{"formula": "PdNiGe2", "sg": "P2_1/m, #11", "case": "(010) facet, 7.0 Å thick film", "xc": "DFT (PBEsol)", "surface energy [J/m2]": 1.52}
{"formula": "stishovite (SiO2)", "case": "(110) facet, 14.8 Å thick film", "experimental value": "SiO2 (amorphous): mean surface energy 0.259 J/m² (296 K, surface enthalpy, dried precipitated silica gel, heat of solution calorimetry)", "xc": "DFT (PBE)", "remark": "doubtful: it includes the strain energy of another functional's geometry", "surface energy [J/m2]": 1.24}
{"formula": "TiAl4", "sg": "Immm", "case": "(001) surface, 21.1 Å film", "xc": "EAM (force field)", "surface energy [J/m2]": 0.90}
{"formula": "β-Si3N4", "case": "(0001) facet, 7.3 Å thick film", "experimental value": "Si3N4 (phase not stated): mean surface energy 1.8 J/m² (clean powder surface)", "xc": "AM05", "remark": "doubtful: it includes the strain energy of another functional's geometry", "surface energy [J/m2]": 2.93}
{"formula": "roquesite (CuInS2)", "case": "(110) facet, 7.8 Å thick film", "xc": "r2SCAN meta-GGA", "surface energy [J/m2]": 0.52}
{"formula": "LiFeN", "sg": "P6_3mc, #186", "case": "(11-20) facet, 8.8 Å thick film", "xc": "BLYP", "remark": "doubtful: it includes the strain energy of another functional's geometry", "surface energy [J/m2]": 1.47}
{"formula": "MgHg2", "sg": "I4/mmm, #139", "case": "(110) facet, 13.8 Å thick film", "xc": "PET-OMat-S (machine-learned potential)", "surface energy [J/m2]": 0.25}
{"formula": "TaNbAsP", "sg": "Imm2, #44", "case": "(100) facet, 6.7 Å thick film", "xc": "PET-MAD-S 1.6 (machine-learned potential)", "surface energy [J/m2]": 2.51}
{"formula": "γ′-WCo3", "case": "(111) facet, 8.3 Å thick film", "xc": "EAM (force field)", "surface energy [J/m2]": 1.69}
{"formula": "MnFe2CoNi2", "sg": "P2/m, #10", "case": "(001) facet, 18.3 Å thick film", "xc": "WC", "remark": "doubtful: it includes the strain energy of another functional's geometry", "surface energy [J/m2]": 2.40}
{"formula": "carobbiite (KF)", "case": "(110) facet, 11.3 Å thick film", "xc": "DFT (PBE)", "remark": "doubtful: it includes the strain energy of another functional's geometry", "surface energy [J/m2]": 0.39}
{"formula": "YNbO4", "sg": "P2/c, #13", "case": "(001) facet, 10.5 Å thick film", "xc": "BLYP", "remark": "doubtful: it includes the strain energy of another functional's geometry", "surface energy [J/m2]": 0.53}
{"formula": "W6C5", "sg": "C2/m", "case": "(110) surface, 8.7 Å film", "xc": "r²SCAN+rVV10", "remark": "doubtful: it includes the strain energy of another functional's geometry", "surface energy [J/m2]": 2.59}
{"formula": "rocksalt ZrN", "sg": "Fm-3m, #225", "case": "(110) facet, 4.9 Å thick film", "xc": "DFT (PBE)", "surface energy [J/m2]": 2.67}
{"formula": "Ni2AuSn", "sg": "Cmcm, #63", "case": "(001) facet, 8.6 Å thick film", "xc": "PET-OMat-S (machine-learned potential)", "surface energy [J/m2]": 1.03}
{"formula": "Cd4S2SeTe", "sg": "Cm, #8", "case": "(010) facet, 4.3 Å thick film", "xc": "DFT (PBEsol)", "surface energy [J/m2]": 0.26}